compound, symmetry, case, method, (0/-) level relative to the valence band maximum [eV], (0/-) level's depth below the conduction band minimum [eV]
ordered Hf0.5Zr0.5O2, "Pc, #7", "point defect Ta_Hf, spin magnetic moments of 1 and 2 μB in charge states 0 and -1, respectively", HSE06, 5.09, 0.53